* Pt$_{2}$RhSn (P4/mmm, No. 123): r²SCAN (remark: without LO-TO splitting) highest zone-center phonon frequency 200 cm-1
* Cu$_{2}$S$_{2}$SeSn (Cmc2$_{1}$, No. 36): PET-OMat-S (machine-learned potential) lowest optical phonon at the zone centre (negative if imaginary) 45.86 cm⁻¹, mean lattice thermal conductivity at 300 K 3.453 W/(m K), mean lattice thermal conductivity at 300 K with a single isotope of each element 3.494 W/(m K)